Formula; Space group; System; Theory; ¹⁴N HFC principal value Aii (lowest in magnitude) [MHz]; ¹⁴N A-tensor eigenvalue of intermediate magnitude [MHz]; Largest-magnitude principal component of the nitrogen-14 hyperfine interaction [MHz]; Core-polarization contribution to the ¹⁴N isotropic hyperfine coupling constant [MHz]
wurtzite aluminum nitride; P6_3mc, hexagonal; zinc–zinc defect pair (Zn_Al–Zn_Al), charge +1, spin 3/2, about Cs symmetry, nucleus: N with 2 Al at 1.86 to 1.92 Å and 2 Zn at 1.99 Å, 3.27 Å from the atom with the most spin; HSE06 hybrid DFT; -0.35; -4.30; 19.5; -9.21
cubic boron nitride (BN); F-43m, cubic; chromium-for-boron substitution (Cr_B), charge -1, spin 2, about Cs symmetry, nucleus: N with 3 B at 1.50 to 1.51 Å and 1 Cr at 1.84 Å, 1.84 Å from the atom with the most spin; HSE06 hybrid DFT; -2.62; -2.65; -3.86; 0.39